Computed values

When cesium magnesium chloride(10-10) surface (P63/mmc) is calculated with r2SCAN+rVV10, the semi-local DFT ionization potential (IP) is 6.49 eV and the E_vac − E_CBM (semilocal DFT) is 0.34 eV.
When ZrCu2As2 (Cmcm) is calculated with the learned potential PET-MAD, at its own relaxed structure and not DFT's, the mean atomic volume of the MLFF-optimized structure is 15.75 Å3/atom, the ML-potential energy of formation for structures optimised with the same potential is -0.555 eV/atom and the energy relative to competing phases from a machine-learning potential at its own optimized geometries is 34 meV/atom.
When CaPdSi3 (I4mm) is calculated with r2SCAN, the mean atomic volume is 18 Å3/atom.
When Na2CrTiN4 (I-4) is calculated with r2SCAN, the net magnetic moment μ is 0.0 Bohr magnetons per atom.
We ran an optimally tuned hybrid (PBE-based) on vacancy-ordered double perovskite potassium hexachlorotitanate (Fm-3m) and found that its excess of the minimum direct energy gap over Eg as predicted by the optimally tuned hybrid is 0.01 eV, its tuned short-range exact-exchange admixture is 41.2 % and its ⟨r²⟩ − ⟨r⟩² of the Wannier function used for tuning is 1.43 Å².
When ordered Ga0.8Al0.2As (Cmc21) is calculated with HSE06, the calculated Eg (direct) is 1.68 eV. Measurements on Ga0.8Al0.2As (alloy, F-43m) find a band gap of 1.7 eV (film, host layers of quantum well solar cell).
When ordered NbO2Br0.5Cl0.5(010) surface (Pmn21) is calculated with HSE06, with the vacuum from r2SCAN, the ionization energy (HSE06) is 8.33 eV and the electron affinity (EA) from the HSE06 hybrid functional is 5.48 eV.
We ran HSE06 on Cs2PdAs2 (Cmcm) and found that its calculated bandgap energy is 1.4 eV.